MgO₃Sn (R3̄), with the lattice vectors of MgTiO₃ by DFT (LDA) → calculated E_gap 3.37 eV [lab value: MgO3Sn (phase not stated): optical gap = 3.38 eV (film, direct allowed, spray-deposited from 1:1 Mg:Sn solution, annealed at 500 C, Tauc plot)]
HfSe₄V (P2₁/c) by DFT-HSE06 → calculated E_gap 0.00 eV